Computed values

## amorphous InGaZnO4 (cooled at 270 K/ps), O atom (bonded to 2 Ga and 1 Zn; 2.94 Å from the defect) at interstitial H (charge -1; as a hydroxyl; nearest metals Ga at 2.3 Å, Ga at 2.6 Å, In at 2.9 Å, Ga at 2.9 Å and Zn at 3.0 Å)
HSE06 on r2SCAN geometries results
remark: such values missed their lab check; a learned potential made the glass; metals trap two of the electrons, and in HSE06 such forms are almost never as stable as charge +1; includes a lasting rearrangement of the glass
quadrupole coupling C_Q of ¹⁷O: -4.29 MHz

## Sb in place of one Pd atom 4.5 Å below the Pd(111) surface
rev-vdW-DF2 results
height of Sb above the clean surface's top atoms: -4.47 Å
displacement of Sb from the lattice site: 0.04 Å
distance from Sb to the nearest Pd: 2.77 Å
Bader charge of Sb: 0.80 e
largest displacement of a host atom: 0.06 Å

## the reaction CH3C(CH)NCH* → CH2C(CH)NCH* + H* on Si-terminated CoSi2(111)
harmonic transition-state theory on r2SCAN+rVV10//rev-vdW-DF2 results
remark: the same calculation in rev-vdW-DF2 missed its lab check on barriers
log10 of the forward rate constant in s⁻¹ (200 °C): 4.9
log10 of the forward rate constant in s⁻¹ (300 °C): 6.2
log10 of the forward rate constant in s⁻¹ (400 °C): 7.2
log10 of the backward rate constant in s⁻¹ (300 °C, per site at unit coverages): 8.0

## H interstitial in amorphous In-Ga-Zn-O (In:Ga:Zn = 1:4:1), simulation cell of 174 atoms, sample ID 7
HISS + transition-state theory with r2SCAN prefactors results
remark: a learned potential made the glass; the activation energy is too high, to judge by measurements
log10 of the defect's diffusivity in cm²/s (at 100 °C, Fermi level at the conduction band minimum, with trapping at charge -1): -21.8
log10 of the defect's diffusivity in cm²/s (at 200 °C, Fermi level at the conduction band minimum, with trapping at charge -1): -17.5
log10 of the defect's diffusivity in cm²/s (at 300 °C, Fermi level at the conduction band minimum, with trapping at charge -1): -14.8
log10 of the defect's diffusivity in cm²/s (at 400 °C, Fermi level at the conduction band minimum, with trapping at charge -1): -12.8

## Ru(0001), with a full layer of H in fcc hollows, Si atom (in C9H24NO3Si, which has no bond to the surface; bonded to 3 O and C) of reacted (3-aminopropyl)triethoxysilane (turned into C9H24NO3Si (with H from the slab, with no bond to the surface)), coverage 0.63 per nm²
RPBE ΔSCF on r2SCAN+rVV10 geometries results
remark: its lab check passed, but had no case like this; other products may be lower; the hole is probably overscreened in this small cell
core-level Si 2p3/2 binding energy (from the Fermi level, calibrated to one measured line): 102.62 eV

## a-InZnO (In:Zn = 2:1), Zn atom (bonded to 4 O; 3.96 Å from the defect) at an O vacancy (charge +2; the missing O was bonded to 1 In and 3 Zn; nearest metals Zn at 2.0 Å, Zn at 2.0 Å, Zn at 2.3 Å, In at 2.7 Å and In at 3.3 Å)
HSE06 on r2SCAN geometries results
remark: such values missed their lab check; a learned potential made the glass
quadrupole coupling C_Q of ⁶⁷Zn: -23.2 MHz

## InAl7N8 (Cm), Cr atom occupying an In lattice site, ordered phase of the alloy
r2SCAN results
Bader charge of the Cr atom (defect charge +3): 1.90 e
Bader charge of the Cr atom (defect charge +2): 1.83 e
Bader charge of the Cr atom (defect charge +1): 1.74 e
Bader charge of the Cr atom (defect charge 0): 1.58 e
Bader charge of the Cr atom (defect charge -1): 1.27 e

## gaseous Fe(C2Me2)(CO)3⁻, doublet, anion of: (2-butyne)tricarbonyliron
ωB97X-D3(BJ) results
Hirshfeld charge on the Fe atom: -0.09 e
Hirshfeld charge on the 2-butyne ligand: -0.32 e
least positive Hirshfeld charge on one carbonyl ligand: -0.21 e
most positive Hirshfeld charge on one carbonyl ligand: -0.17 e
Hirshfeld spin population on the Fe atom: 0.99
Hirshfeld spin population on the 2-butyne ligand: 0.06

## Ga2O3 in the amorphous phase, H atom (neighbours Ga at 1.62 Å (which has 4 O), Ga at 2.13 Å (3 O); nearest O at 2.60 and 2.74 Å) at an O vacancy holding one H (charge 0; as H on metal; the missing O was bonded to 3 Ga; nearest metals Ga at 1.8 Å, Ga at 2.0 Å, Ga at 2.2 Å, Ga at 3.2 Å and Ga at 3.3 Å)
LAK on r2SCAN geometries results
remark: not checked against measurements; a learned potential made the glass; this form is never the stable one in HSE06
isotropic ¹H hyperfine coupling: 32.2 MHz
principal ¹H hyperfine value (smallest in size): 22.2 MHz
principal ¹H hyperfine value (middle in size): 23.9 MHz
principal ¹H hyperfine value (largest in size): 50.5 MHz

## boron-doped wurtzite AlN (16.7% of cation sites), (0001)-oriented film at -1% epitaxial strain, biaxial, one Al40B8N48 special quasirandom structure, uniform switching through the hexagonal layered (h-BN-type) phase
r2SCAN+rVV10 results
spontaneous polarization (half the charge switched along c): 147.8 μC/cm²
mean travel of the anions relative to the cations: 1.178 Å
effective charge of an anion over its travel: -2.95 e

## bcc-W asymmetric 52.2° Σ75 (3 -4 0)/(2 -11 10) grain boundary with N impurities, minimum-energy arrangement found, solute density 2.66 atoms nm⁻²
r2SCAN results
remark: not checked against measurements
segregation energy from its most stable site in bulk W (negative if bound) (mean per solute atom): -2.84 eV

## gas-phase dissociation Ru(PhEt)(dmbd)⁻ → Ru(PhEt)⁻ + dmbd, PhEt: ethylbenzene, dmbd: 2,3-dimethylbutadiene
ωB97M-V//ωB97X-D3(BJ) results
remark: not checked against measurements; the ion is at best metastable
dissociation energy at 0 K: 2.62 eV

## a-Si3N4 with 4.3 NH2/nm² and 4.3 NH/nm², reaction [C6H4N3]* + Ru(EtCp)2 → EtCp* + [C6H4N3]Ru(EtCp) (Ru(EtCp)2 = bis(ethylcyclopentadienyl)ruthenium) at a full inhibitor layer of benzotriazole (bound by benzotriazole + NH2* → C6H4N3* + NH3; 3.4 per nm²), surface cell area 1.16 nm², p = 10 Pa
transition-state theory on r2SCAN+rVV10 results
remark: not checked against measurements; from a constrained structure, not a true saddle; its edge-sharing tetrahedra may be unusually reactive; one patch of a glass that a learned potential made; the final products' energy is unknown; the slab has a lower form; with estimated vibrations
log10 of the net rate per site in s⁻¹, ignoring competing reactions (150 °C): -96.3
log10 of the net rate per site in s⁻¹, ignoring competing reactions (250 °C): -78.2
log10 of the net rate per site in s⁻¹, ignoring competing reactions (350 °C): -65.8

## gaseous NF⁺, doublet, cation of: nitrogen monofluoride
ωB97X-D3(BJ) results
Hirshfeld charge on the N atom: 0.60 e
Hirshfeld charge on the F atom: 0.40 e
Hirshfeld spin population on the N atom: 0.81
Hirshfeld spin population on the F atom: 0.19

## gas-phase reaction Si(nPr)(OMe)3 + H2O → Si(OH)(OMe)3 + C3H8
transition-state theory on ωB97M(2)//PBE0-D3(BJ) results
remark: not checked against measurements; the barrier from the reactants' complex may be much higher
log10 of the rate per molecule in s⁻¹ under 100 Pa of the co-reactant (200 °C): -18.2
log10 of the rate per molecule in s⁻¹ under 100 Pa of the co-reactant (300 °C): -14.8
log10 of the rate per molecule in s⁻¹ under 100 Pa of the co-reactant (400 °C): -12.4

## cleavage of adsorbed cyclo[CH(SiCl2)CHCHCHCH] into adsorbed cyclopentadienyl and adsorbed SiCl2 on the Si-terminated Mo3Si(110) surface
rev-vdW-DF2 results
remark: not checked against measurements
reaction energy (each species adsorbed separately): 0.47 eV

## gaseous MnH(CO)2⁺, cation of: dicarbonylhydridomanganese
ωB97M-V//ωB97X-D3(BJ) results
ground-state spin multiplicity: 6

## Au, (111)-oriented single crystal, current direction [10-1], completely diffuse boundary scattering at the surfaces
r2SCAN + a Boltzmann size-effect model results
remark: not checked against measurements
square-wire resistivity at 295 K (5 nm wide): 14.8 μΩ cm
square-wire resistivity at 295 K (10 nm wide): 9.26 μΩ cm
square-wire resistivity at 295 K (20 nm wide): 6.22 μΩ cm

## AlN, Re atom occupying an Al lattice site
HSE06 results
remark: spin-orbit coupling matters here, and is left out; less sure for a partly filled d or f shell; the host's gap may be too narrow
transition level above valence band (+3/+2): 0.62 eV
transition level below conduction band (+3/+2): 4.98 eV
transition level above valence band (+2/+1): 2.31 eV
transition level below conduction band (+2/+1): 3.29 eV
transition level above valence band (+1/0): 3.21 eV
transition level below conduction band (+1/0): 2.39 eV

## amorphous 3:1:2 indium-gallium-zinc oxide, Zn atom (bonded to 4 O; 3.55 Å from the defect) at interstitial H (charge -1; as H on metal; nearest metals Ga at 1.6 Å, Zn at 2.1 Å, In at 3.1 Å, Zn at 3.2 Å and In at 3.3 Å)
r2SCAN results
remark: such values missed their lab check; a learned potential made the glass; usually not the lowest form at this charge; includes a lasting rearrangement of the glass
quadrupole coupling C_Q of ⁶⁷Zn: 35.0 MHz
field-gradient asymmetry η: 0.28

## uncoated TiN(100) substrate, ordered monolayer of the sulfonic acid C12H26O3S (R-SO3H → RSO3* + ½ H2, R = dodecyl), 3.74 × 10¹⁴ molecules/cm², 1 per cell
rev-vdW-DF2 results
remark: this kind of calculation missed its lab check; such changes were mostly too negative
change in work function on coating: 1.09 eV

## RuCp2 adsorbed on fluorinated monoclinic HfO2(-111), with 18.3 F per nm², coverage 0.76 per nm², intact
RPA+rSE@PBEsol//r2SCAN+rVV10 results
remark: not checked against measurements; the surface is metastable, as it has a lower form
adsorption energy (negative if bound): -0.58 eV

## adsorbed tantalum atom on the Al-terminated (101) facet of Al3Ta in the D0_22 phase, without reconstruction, thermodynamically most stable termination
PBEsol results
remark: the same calculation in r2SCAN missed its lab check on pure metals' adatoms; its lowest form is Ta on Al's site plus Al adatom; a lower path may exist; this ideal face wouldn't be stable in equilibrium
migration barrier (along [010]): 1.52 eV
activation energy of diffusion, formation plus migration (along [010], stoichiometric crystal at 300 °C): 1.77 eV
saddle-point energy relative to the unreconstructed defect (along [010]): 0.54 eV
migration barrier (across [010]): 2.43 eV
activation energy of diffusion, formation plus migration (across [010], stoichiometric crystal at 300 °C): 2.68 eV
saddle-point energy relative to the unreconstructed defect (across [010]): 1.45 eV

## crystalline InGaZnO4 (R3m) at a substitutional Tl doping level of 1.4×10²¹/cm³ (Ga-site fraction 11.1%), regular array of neutral impurities, Ga and Zn on separate planes, crystal clamped at its undoped r2SCAN lattice
r2SCAN results
remark: not checked against measurements
mean linear lattice strain if the cell were freed: 0.571 %
lattice strain along c if the cell were freed: 0.291 %
lattice strain perpendicular to c if the cell were freed: 0.710 %
linear lattice strain per dopant density: 4.19 Å³
computed change in the band gap from the dopants' lattice strain alone: -0.059 eV

## IrSi (Pnma), C migration by the interstitial mechanism
r2SCAN results
remark: not checked against measurements
migration barrier for diffusion within the (100) plane (without zero-point energy): 1.60 eV
migration barrier for diffusion within the (100) plane (with zero-point energy): 1.57 eV

## the gas-phase reaction Hf(MeCp)(NMe2)3 → Hf(MeCp)H(NMe2)2 + MeN=CH2
ωB97M-V//PBE0-D3(BJ) results
remark: not checked against measurements
activation enthalpy at 298 K (one step): 187.4 kJ/mol
Gibbs energy of activation at 298 K and 1 bar (one step): 195 kJ/mol
Gibbs energy of activation at 500 K and 1 bar (one step): 198 kJ/mol
Gibbs energy of activation at 700 K and 1 bar (one step): 202 kJ/mol

## polar orthorhombic HfO2 (space group 29) with a cation-site Ce fraction of 12.5%, single-domain (111) epitaxial film at +2% in-plane biaxial strain, single Hf28Ce4O64 SQS, 1 ∥ long axis, 3 ∥ polarization defined relative to the fluorite phase
r2SCAN results
remark: not checked against measurements
piezoelectric constant e33: -1.68 C/m²
piezoelectric constant e31: -3.23 C/m²
piezoelectric constant e32: -1.79 C/m²
piezoelectric constant e15: -0.53 C/m²
piezoelectric constant e24: 0.54 C/m²

## Mo adatom on Al/Mo-terminated A15 Mo3Al(100), without reconstruction, thermodynamically most stable termination
PBEsol results
remark: not checked against measurements; this ideal face wouldn't be stable in equilibrium
effective formation energy (against the bulk, stoichiometric crystal at 300 °C): 0.74 eV

## single gas-phase pair of neutral Ar and Re atoms, lowest electronic state identified
scalar-relativistic r2SCAN results
energy of the next electron configuration found above the lowest (1.2 Å apart): 0.14 eV
energy of the next electron configuration found above the lowest (1.3 Å apart): 0.47 eV
energy of the next electron configuration found above the lowest (1.4 Å apart): 0.53 eV
energy of the next electron configuration found above the lowest (1.5 Å apart): 0.58 eV
energy of the next electron configuration found above the lowest (1.6 Å apart): 0.49 eV
energy of the next electron configuration found above the lowest (1.8 Å apart): 0.08 eV

## surface step NH3* + O* → NH2* + OH* on an Mo(110) slab carrying 8.0 preadsorbed O atoms per nm², supercell area of 1.12 nm²
harmonic transition-state theory on optB88-vdW//rev-vdW-DF2 results
remark: the same calculation in rev-vdW-DF2 missed its lab check on clean surfaces' barriers
log10 of the forward rate constant in s⁻¹ (200 °C, per site at unit coverages): 2.2
log10 of the forward rate constant in s⁻¹ (300 °C, per site at unit coverages): 4.0
log10 of the forward rate constant in s⁻¹ (400 °C, per site at unit coverages): 5.3
log10 of the backward rate constant in s⁻¹ (300 °C, per site at unit coverages): 7.1

## gas-phase reaction SiH3(SMe) → SiH2 + MeSH
CCSD(T)//PBE0-D3(BJ) results
remark: not checked against measurements; the saddle lies below the separated products
activation enthalpy at 298 K (one step): 251.2 kJ/mol

## gas-phase reaction Ta(NtBu)(NEtMe)3 + NH3 → Ta(NtBu)(NH2)(NEtMe)2 + HNEtMe
PBE0-D3(BJ) results
magnitude of the transition state's imaginary frequency: 1265 cm-1
N-H distance in the transition state (breaking bond): 1.286 Å
Ta-N distance in the transition state (breaking bond): 2.265 Å
N-H distance in the transition state (forming bond): 1.295 Å
Ta-N distance in the transition state (forming bond): 2.265 Å